First-principles data

| Compound | Space group | Case | Functional | Remark | Result |
|---|---|---|---|---|---|
| Zr2Sn2S5Se3 | P3m1 | - | TM | doubtful: it includes the strain energy of another functional's geometry | enthalpy of formation -1.03 eV/atom |
| intermetallic CaAu3Ni2 | P6/mmm | on the lattice of BaAu3Ni2 | r²SCAN | - | ΘD (elastic) 217.4 K |